formula	method	d_max(C-N) within the adsorbate [Å]
Mo((CH3)3CN)2(N(CH3)2) adsorbed on Si-terminated Mo5Si3(110)	rev-vdW-DF2	1.52